{"formula": "amorphous In-Ga-Zn oxide (In:Ga:Zn = 2:1:2)", "case": "O atom (bonded to 3 Zn at 1.90 to 1.92 Å), defect-free, quenched sample 2", "xc": "r2SCAN with semicore states", "remark": "such values missed their lab check; a learned potential made the glass", "¹⁷O QCC (C_Q) [MHz]": 3.20}
{"formula": "ZrSiO4", "sg": "I41/amd", "case": "vacancy of Zr, charge +1, spin 1/2, about C1 symmetry, nucleus: Si with 4 O at 1.62 to 1.63 Å, 3.47 Å from the atom with the most spin", "xc": "HSE06", "remark": "the state is in doubt; the isotropic part lacks core polarization", "Fermi-contact hyperfine coupling a for silicon-29 [MHz]": 0.93, "b(²⁹Si) (A∥ = a + 2b) [MHz]": -0.38}
{"formula": "non-crystalline SiO2 with 4.1 surface OH groups per square nanometer", "case": "1,3-diisopropylimidazol-2-ylidene adsorbed, 1.45 nm² cell", "xc": "transition-state theory on rev-vdW-DF2//r2SCAN+rVV10", "remark": "not checked against measurements; one patch of a glass that a learned potential made; the slab has a lower form", "k_B T² d ln k_des/dT for molecular desorption at 250 °C [eV]": 1.46, "lg(k_des/s⁻¹), molecular desorption, T = 150 °C": 0.9, "lg(k_des/s⁻¹), molecular desorption, T = 250 °C": 4.2, "lg(k_des/s⁻¹), molecular desorption, T = 350 °C": 6.5, "lg(k_des/s⁻¹), molecular desorption, T = 450 °C": 8.1}
{"formula": "gas-phase reaction BiMe2(OH) → BiMe2 + OH", "xc": "a collision-limit estimate on ωB97M(2)//PBE0-D3(BJ)", "remark": "not checked against measurements", "upper-bound log10 k(p→∞) at 200 °C, with k in s⁻¹": -16.8, "upper-bound log10 k(p→∞) at 300 °C, with k in s⁻¹": -10.9, "upper-bound log10 k(p→∞) at 400 °C, with k in s⁻¹": -6.7}
{"formula": "layered hexagonal (held flat) GaN with Si on 18.8% of the cation sites and compensating vacancies on 6.25% of the cation sites", "case": "stress-free, one quasi-random Ga36Si9N48 cell", "xc": "HSE06 on r2SCAN+rVV10 geometries", "remark": "not checked against measurements", "ΔE vs. wurtzite (B4) [meV per formula unit]": 425.2}
{"formula": "BPSG oxide with atomic ratios B/Si = 3/14 and P/Si = 2/14 (simulation cell Si28B6P4O75)", "case": "reaction B-O + H2 → B-H + H-O of one molecule with one B-O bond, at one 1.35 Å bond picked for a low transition state, with the attacked B bonded to 3 O, and the leaving O to 1 B and 1 Si at an angle of 134° to the bond", "xc": "r2SCAN on r2SCAN+rVV10 geometries", "remark": "not checked against measurements; the glass is a bond-switching model", "insertion energy of the intact molecule from the gas phase to a site beside the bond in the empty glass [eV]": 0.24}
{"formula": "P2O5-SiO2 glass with an atomic ratio Si:P of 8:1 (model composition Si32P4O74)", "case": "reaction Si-O + H2 → Si-H + H-O of one molecule with one Si-O bond, at one 1.63 Å bond picked for a low transition state, with the attacked Si bonded to 4 O, and the leaving O to 2 Si at an angle of 127° to the bond, in the product", "xc": "r2SCAN+rVV10", "remark": "the glass is a bond-switching model", "distance of the departing oxygen atom from the attacked silicon atom [Å]": 2.67, "Si–H distance (attacked atom to the molecule's attacking atom) [Å]": 1.45, "distance of the transferred hydrogen from the incoming molecule's attacking hydrogen [Å]": 2.22, "r(leaving O···transferred H) [Å]": 0.96}
{"formula": "reaction HMe-amd* → Me-amd* + H* on Si-terminated MnP-type RhSi(011) (axes b < a < c)", "case": "HMe-amd: N,N'-dimethylacetamidine, Me-amd: N,N'-dimethylacetamidinate", "xc": "harmonic transition-state theory on RPBE//rev-vdW-DF2", "log₁₀ of the forward rate constant k_f (s⁻¹) at 200 °C": 3.7, "log₁₀ of the forward rate constant k_f (s⁻¹) at 300 °C": 5.2, "log₁₀ of the forward rate constant k_f (s⁻¹) at 400 °C": 6.2, "300 °C reverse rate constant per site at unit coverages, log10(k/s⁻¹)": 4.6, "log10 of the reactive sticking probability at 300 °C": -4.0}
{"formula": "aqueous conversion of [Pb(HO2)(H2O)4]⁺ (roughly square pyramidal, singlet, ligand bound by 1 O, protonated at O) to [Pb(HO2)(H2O)2]⁺ (trigonal pyramidal, singlet, ligand bound by 1 O, protonated at O)", "case": "balanced by liquid water; ligand, in any protonation state: peroxide", "xc": "PBE0-D3(BJ)/SMD//B3LYP-D4 with no outer waters", "remark": "not checked against measurements", "standard free energy change ΔG° at 25 °C [kJ/mol]": -13.3}
{"formula": "gaseous Ni(EtCp)", "case": "name: (ethylcyclopentadienyl)nickel", "xc": "binary-encounter-Bethe (BEB) theory on Hartree-Fock orbitals with an ωB97M-V threshold", "remark": "not checked against measurements; Hartree-Fock's electronic state may differ from DFT's", "electron-impact TICS at 8 eV [Å²]": 0.380, "electron-impact TICS at 10 eV [Å²]": 1.27, "electron-impact TICS at 12 eV [Å²]": 2.11, "electron-impact TICS at 15 eV [Å²]": 3.71, "electron-impact TICS at 20 eV [Å²]": 7.20, "electron-impact TICS at 30 eV [Å²]": 12.6}
{"formula": "bare β-Si3N4 (10-10) surface", "case": "Hf atom (in Cl2Hf; bonded to 2 Cl, and to 3 N of the surface) of reacted HfCl4 (split into Cl2Hf (on N and Si) and 2 × Cl (on Si)), coverage 0.76 per nm²", "xc": "r2SCAN ΔSCF on r2SCAN+rVV10 geometries", "remark": "not checked against measurements; other products may be lower; less sure for a transition metal in a compound", "initial-state component of the Hf 4f7/2 binding energy shift with respect to Hf coordinated by 4 Cl atoms in gaseous HfCl4 [eV]": 0.20}
{"formula": "V_O near the SiO2/Si(111) interface", "case": "3.8 Å into the amorphous SiO2 from interface 2, at a site bonded to 2 Si", "xc": "HSE06", "remark": "one site in one model; this method missed its lab check", "effective correlation energy U_eff at charge state +1 [eV]": -1.85}
{"formula": "a free-standing (011) film of 8 cation layers cut from polar orthorhombic (Pca21) Hf0.5Zr0.5O2", "case": "polar axis c, Hf and Zr in alternate planes, at -3% biaxial strain, with 1 × (OH⁻ added on the positive face and H⁺ added on the negative face) per 35 Å² cell", "xc": "LDA on r2SCAN+rVV10 geometries", "remark": "not checked against measurements; rough, as the bare film leaves this phase", "reaction energy relative to the bare film per pair of charges added to the surfaces, with uptake of H2O (negative if favorable) [eV]": -0.833}
{"formula": "gaseous Si(NCO)3", "case": "name: tris(isocyanato)silicon", "xc": "ωB97M-V//ωB97X-D3(BJ)", "weight of Si-centered 3p orbitals in the vertical-ionization hole orbital [%]": 37, "weight of Si-centered 3s orbitals in the vertical-ionization hole orbital [%]": 25, "weight of N-centered 2p orbitals in the vertical-ionization hole orbital [%]": 18, "weight of O-centered 2p orbitals in the vertical-ionization hole orbital [%]": 10, "weight of C-centered 2p orbitals in the vertical-ionization hole orbital [%]": 6, "RMS radius of the orbital vacated by vertical ionization [Å]": 2.0}
{"formula": "monoclinic HfO2", "case": "interstitial Ru, charge +1, spin 1/2, about Ci symmetry, nucleus: O with 4 Hf at 2.13 to 2.28 Å, 3.37 Å from the atom with the most spin, mean of 2 alike", "xc": "DD-PBE0 on HSE06 geometries", "¹⁷O isotropic hyperfine coupling constant [MHz]": -1.38, "electron–nuclear dipolar coupling constant T for ¹⁷O (A∥ = A_iso + 2T) [MHz]": -0.67, "¹⁷O quadrupolar coupling constant C_Q [MHz]": -0.67, "Voronoi spin population of the atom [electrons]": 0.004}
{"formula": "amorphous Al2O3 film on amorphous In3GaZn2O8", "case": "O atom (bonded to 1 Al at 1.76 Å, 1 Ga at 1.99 Å and 1 In at 2.26 Å; 2.7 Å from the defect's centre; 0.6 Å into the amorphous In3GaZn2O8 from the interface) at an O vacancy (charge 0; 2.8 Å into the amorphous In3GaZn2O8 from the interface) in a stack", "xc": "r2SCAN ΔSCF on HSE06 geometries", "remark": "atoms' shifts narrowly missed their lab check; one small model of the interface; includes a wider rearrangement of the stack; not converged with the cell's size", "oxygen 1s binding energy minus its average over the interior of the amorphous In3GaZn2O8 lacking the defect [eV]": 0.25}